Formula	System	Functional	Remark	Result
amorphous SiO$_{2}$ surface bearing 4.1 OH groups per nm²	reaction O-H* + Ru(chd)(CO)3 → O-Ru(CO)3(chd·H)* (Ru(chd)(CO)3 = tricarbonyl(1,3-cyclohexadiene)ruthenium) at a full inhibitor layer of acetic acid (bound by AcOH + OH* → C2H3O2* + H2O; 3.4 per nm²), 1.45 nm² periodic slab, gas held at 10 Pa	transition-state theory on rev-vdW-DF2//r2SCAN+rVV10	not checked against measurements; one patch of a glass that a learned potential made; the slab has a lower form; with estimated vibrations	log10 k$_{fwd}$ (k$_{fwd}$ in s⁻¹, adsorbed reactant) at 250 °C -16.8
amorphous MoO$_{3}$ with 4.1 × 10¹⁴ OH/cm² (model of Mo native oxide)	reaction O-H* + HfCp2Cl2 → O-Hf(C5H5)Cl2* + CpH (HfCp2Cl2 = dichlorobis(cyclopentadienyl)hafnium), 1.46 nm² periodic slab, gas held at 10 Pa	transition-state theory on rev-vdW-DF2//r2SCAN+rVV10	this method missed its lab check on sticking probabilities; an upper limit; from a constrained structure, not a true saddle; one patch of a glass that a learned potential made; with estimated vibrations	log10 k$_{fwd}$ (k$_{fwd}$ in s⁻¹, adsorbed reactant) at 250 °C 3.2
clean W(110)	reaction HfCp(NMe2)3 → Hf(C5H5)(NMe2)2* + NMe2* (HfCp(NMe2)3 = (cyclopentadienyl)tris(dimethylamido)hafnium) at a full inhibitor layer of trimethylamine (bound by NMe3 → C3H8N* + ½ H2; 3.4 per nm²), less one molecule per cell,, 1.48 nm² periodic slab, gas held at 10 Pa	transition-state theory on rev-vdW-DF2//r2SCAN+rVV10	not checked against measurements; from a constrained structure, not a true saddle; the inhibitors move aside, over an unknown barrier; with estimated vibrations	log10 k$_{fwd}$ (k$_{fwd}$ in s⁻¹, adsorbed reactant) at 250 °C -23.5
amorphous HfO$_{2}$ surface bearing 6.7 OH groups per nm²	reaction MoCl5 → MoCl4* + Cl* at a full inhibitor layer of ethanol (bound by EtOH + OH* → C2H5O* + H2O; 5.9 per nm²), less one molecule per cell,, 1.19 nm² periodic slab, gas held at 10 Pa	transition-state theory on optB88-vdW//r2SCAN+rVV10	not checked against measurements; its electronic state is in doubt; one patch of a glass that a learned potential made; with estimated vibrations	log10 k$_{fwd}$ (k$_{fwd}$ in s⁻¹, adsorbed reactant) at 400 °C -2.5
clean Ru(0001)	reaction Ru(tmm)(CO)3 → C7H5O3Ru* + H* (by C-H scission; Ru(tmm)(CO)3 = tricarbonyl(trimethylenemethane)ruthenium) at a full inhibitor layer of iodoethane (bound by EtI → C2H4* + I* + ½ H2; 2.5 per nm²), 1.57 nm² periodic slab, gas held at 10 Pa	transition-state theory on optB88-vdW//r2SCAN+rVV10	not checked against measurements; an unconfirmed saddle; with estimated vibrations	log10 k$_{fwd}$ (k$_{fwd}$ in s⁻¹, adsorbed reactant) at 250 °C -0.4
amorphous Al$_{2}$O$_{3}$ surface bearing 7.2 OH groups per nm²	reaction O-H* + Ru(tmm)(CO)3 → O-Ru(CO)3(tmm·H)* (Ru(tmm)(CO)3 = tricarbonyl(trimethylenemethane)ruthenium) at a full inhibitor layer of butylphosphonic acid (bound by BuPO3H2 + OH* → PC4H10O3* + H2O; 5.4 per nm²), less one molecule per cell,, 1.11 nm² periodic slab, gas held at 10 Pa	transition-state theory on rev-vdW-DF2//r2SCAN+rVV10	not checked against measurements; from a constrained structure, not a true saddle; one patch of a glass that a learned potential made; the reference layer relaxed to a lower form; the slab has a lower form; with estimated vibrations	log10 k$_{fwd}$ (k$_{fwd}$ in s⁻¹, adsorbed reactant) at 250 °C -61.1
clean Mo(110)	reaction GaCl3 → GaCl2* + Cl* at a full inhibitor layer of butanethiol (bound by BuSH → C4H9S* + ½ H2; 5.9 per nm²), 1.54 nm² periodic slab, gas held at 10 Pa	transition-state theory on rev-vdW-DF2//r2SCAN+rVV10	not checked against measurements; from a constrained structure, not a true saddle; other bonds change too; the inhibitors move aside, over an unknown barrier; the top may be a constrained point on the way into the layer; with estimated vibrations	log10 k$_{fwd}$ (k$_{fwd}$ in s⁻¹, adsorbed reactant) at 250 °C -4.4
Si(100)-(2×1), with one H on each dimer atom	reaction Si-H* + TiBr4 → Si-TiBr3* + HBr, 1.18 nm² cell, gas at 10 Pa	transition-state theory on rev-vdW-DF2//r2SCAN+rVV10	this method missed its lab check on sticking probabilities; with estimated vibrations	log10 k$_{fwd}$ (k$_{fwd}$ in s⁻¹, adsorbed reactant) at 250 °C -2.8
TiN (100), bare	reaction [C2H6N]* + Ru(chd)(CO)3 → [C2H6N]Ru(chd)(CO)2* + CO (Ru(chd)(CO)3 = tricarbonyl(1,3-cyclohexadiene)ruthenium) at a full inhibitor layer of bis(dimethylamino)dimethylsilane (bound by SiMe2(NMe2)2 → SiC4H12N* + C2H6N*; 1.1 per nm²), less one molecule per cell,, 1.78 nm² periodic slab, gas held at 10 Pa	transition-state theory on optB88-vdW//r2SCAN+rVV10	not checked against measurements; from a constrained structure, not a true saddle; with estimated vibrations	log10 k$_{fwd}$ (k$_{fwd}$ in s⁻¹, adsorbed reactant) at 250 °C -7.9
amorphous Ta2O5 with 4.7 OH per nm²	reaction [C4H9S]* + HfCl4 → Cl* + [C4H9S]HfCl3* at a full inhibitor layer of butanethiol (bound by BuSH + OH* → C4H9S* + H2O; 3.1 per nm²), less one molecule per cell,, 1.27 nm² cell, gas at 10 Pa	transition-state theory on ωB97M-V//r2SCAN+rVV10	not checked against measurements; an unconfirmed saddle; one patch of a glass that a learned potential made; the slab has a lower form; with estimated vibrations	log10 k$_{fwd}$ (k$_{fwd}$ in s⁻¹, adsorbed reactant) at 250 °C 5.2
AlN(0001), with NH2 on three in four of the top Al atoms and NH3 on the rest, carrying the product of Mo(CO)6 → Mo(CO)5* + CO	reaction Mo(CO)5* + H2 → Mo(CO)4(H2)* + CO, 1.00 nm² periodic slab, gas held at 10 Pa	transition-state theory on optB88-vdW//r2SCAN+rVV10	not checked against measurements; a lower path may exist; the ligand could probably leave far faster unaided; the polar slab has an unscreened field; the saddle may be that of another motion	log10 k$_{fwd}$ (k$_{fwd}$ in s⁻¹, adsorbed reactant) at 250 °C 0.8
a-Si$_{3}$N$_{4}$ slab terminated by NH$_{2}$ (4.3 nm⁻²) and NH (4.3 nm⁻²)	reaction N-H* + Ru(tmm)(CO)3 → N-Ru(CO)3(tmm·H)* (Ru(tmm)(CO)3 = tricarbonyl(trimethylenemethane)ruthenium) at a full inhibitor layer of butanoic acid (bound by nPrCOOH + NH2* → C4H7O2* + NH3; 4.3 per nm²), 1.16 nm² periodic slab, gas held at 10 Pa	transition-state theory on optB88-vdW//r2SCAN+rVV10	not checked against measurements; from a constrained structure, not a true saddle; its edge-sharing tetrahedra may be unusually reactive; one patch of a glass that a learned potential made; the slab has a lower form; the true top may be higher; with estimated vibrations	log10 k$_{fwd}$ (k$_{fwd}$ in s⁻¹, adsorbed reactant) at 250 °C -11.0